With r2SCAN+rVV10, we obtain for Ge(110):H with one H on every top-layer Ge atom, after uptake of 4.4 HCl per nm² (1.36 nm^2 surface supercell) (remark: a rebuilt layer, which a real surface needn't reach) a Q_Bader (mean) of added H bound to 1 Ge of -0.29 e and a ⟨d(H–Ge)⟩ for added H bonded to 1 Ge of 1.531 Å.
Calculations on bare m-ZrO2(001) + 2.8 HBr(ads)/nm² in a rearranged geometry (1.07 nm^2 surface supercell) with r2SCAN+rVV10 (remark: a rebuilt layer, which a real surface needn't reach) yield a Q_Bader (mean) of added Br bound to 2 Zr of -0.66 e and a ⟨d(Br–Zr)⟩ for added Br bonded to 2 Zr of 2.806 Å.
With r2SCAN+rVV10, we obtain for the (0001) surface of AlN with an F : top-Al ratio of 3 : 4, loaded with 1.0 HF/nm² (1.00 nm^2 surface supercell) (remark: a rebuilt layer, which a real surface needn't reach; the polar slab has an unscreened field) a Q_Bader (mean) of added H bound to 1 F of 0.75 e and a ⟨d(H–F)⟩ for added H bonded to 1 F of 1.096 Å.